DFT results

SiC [P63mc], 6H polytype, in tension along [0001], other stresses relaxed
functional: r2SCAN meta-GGA
transverse strain perpendicular to the loading direction and to [21̄1̄0] at 1% tensile strain: -0.1 %
transverse strain perpendicular to the loading direction and to [21̄1̄0] at 2.5% tensile strain: -0.2 %
transverse strain perpendicular to the loading direction and to [21̄1̄0] at 5% tensile strain: -0.3 %
transverse strain perpendicular to the loading direction and to [21̄1̄0] at 7.5% tensile strain: -0.4 %
transverse strain perpendicular to the loading direction and to [21̄1̄0] at 10% tensile strain: -0.4 %
transverse strain perpendicular to the loading direction and to [21̄1̄0] at 12.5% tensile strain: -0.4 %

burnt lime [Fm3̄m, cubic], under uniaxial tension along [111], all other stress components relaxed
functional: r2SCAN meta-GGA
remark: past the first instability in r2SCAN
transverse strain perpendicular to the loading direction and to [11̄0] at 50% tensile strain: 3.6 %

elemental ruthenium [P6₃/mmc, hexagonal], ordered alloy formed by replacing 1 out of every 16 Ru atoms with Li, neutral Ru₁₅Li supercell, space group P6̄m2, uniaxial tension along [0001], all other stress components relaxed
functional: r2SCAN meta-GGA
remark: run without spin, though a magnetic state lies lower at the highest stress
transverse strain perpendicular to the loading direction and to [21̄1̄0] at 1% tensile strain: -0.2 %
transverse strain perpendicular to the loading direction and to [21̄1̄0] at 2.5% tensile strain: -0.6 %
transverse strain perpendicular to the loading direction and to [21̄1̄0] at 5% tensile strain: -1.1 %
transverse strain perpendicular to the loading direction and to [21̄1̄0] at 7.5% tensile strain: -1.5 %
transverse strain perpendicular to the loading direction and to [21̄1̄0] at 10% tensile strain: -1.9 %
transverse strain perpendicular to the loading direction and to [21̄1̄0] at 12.5% tensile strain: -2.3 %

elemental tantalum [Im3̄m, cubic], under uniaxial tension along [111], all other stress components relaxed
functional: r2SCAN meta-GGA
remark: the structure may change to another form before the highest stress; past the first instability in r2SCAN
transverse strain perpendicular to the loading direction and to [11̄0] at 20% tensile strain: -5.7 %